1. Sc5C (space group No. 166), B-for-C substitution (B_C), substitution level 1/4: DFT-r2SCAN ΔE_sub 1.74 eV
2. bcc Cr, substitutional Mn (Mn_Cr), substitution level 1/32: DFT-PBEsol (remark: doubtful) ΔE_sub 0.02 eV
3. CoAg2Cu (space group No. 25), Fe-for-Cu substitution (Fe_Cu), substitution level 1/8: MACE-MPA-0 (machine-learned potential) ΔE_sub 0.23 eV
4. CaMgCu (space group No. 157), Pt-for-Cu substitution (Pt_Cu) (next to 3 Ca and 6 Mg), substitution level 1/18: MACE-MPA-0 (machine-learned potential) ΔE_sub -2.08 eV